SOGGA predicts that Mn3Ge (space group P63/mmc) (at 16 GPa) has a V/N of 10.7 Å³/atom.
r2SCAN+D3(BJ) gives C26H10N4S4 (space group P-1) (remark: doubtful) an effective mass of electrons of 1.39 m_0.